Simulation summary

r2SCAN+rVV10 gives the band of the symmetric Hf-O stretch of OH bonded to Hf (mixed with the motion of the slab's own bonds; one mode per cell) at the reacting site before the step O-H* + O-Hf(OH)3* → (O)2Hf(OH)2* + H2O (earlier: HfCl4 binds at O-H and loses Cl as HCl, then H2O replaces the grafted group's Cl with OH, releasing HCl (three times)) on amorphous SiO2 with a surface OH density of 4.1 nm⁻² (cell area 1.5 nm²) (remark: not checked against measurements; one small patch, and a learned potential made the glass; less sure, as it couples to atoms that were held) an out-of-plane IR intensity per cell of 0.6 km/mol.
rev-vdW-DF2 gives the band of the Si-H stretch of SiH bonded to two Ge and Si (one mode per cell) at the reacting site before the step H* + H* → H2(g) (at neighbouring atoms of two dimers in one row (Si-H and Si-H)) on otherwise clean Si0.25Ge0.75(001)-2×1 (cell area 2.5 nm²) (remark: not checked against measurements) an out-of-plane IR intensity per cell of 17 km/mol.
rev-vdW-DF2 gives the band of the Si-O stretch of O bonded to Hf and Si (mixed with the antisymmetric Hf-O stretch of O bonded to Hf and Si; the lower in wavenumber of 2 such; one mode per cell) at the reacting site after the step O-H* + O-HfCl3* → (O)2HfCl2* + HCl (earlier: HfCl4 binds at O-H and loses Cl as HCl) on 2×1-reconstructed (100) face of silicon with each row consisting of identically oriented OH–Si–Si–H dimers (cell area 1.2 nm²) (remark: not checked against measurements; the product may have lower forms) an out-of-plane IR intensity per cell of 0.6 km/mol.
r2SCAN+rVV10 gives the band of the antisymmetric C-H stretch of CH3 bonded to Al (2 modes per cell) at the reacting site after the step SiMe3* → SiMe2* + Me* (earlier: SiMe3(NMe2) dissociates at its bond to NMe2) on clean Al(111) (cell area 1.1 nm²) (remark: not checked against measurements; the product may have lower forms) an out-of-plane IR intensity per cell of 1.2 km/mol.